Calculated properties

MS2 run on Ra2IBr7 (P1) (remark: doubtful: it includes the strain energy of another functional's geometry) finished: ΔE_mix vs. P-1 RaI4 and P-1 RaBr4 = -33.32 meV per atom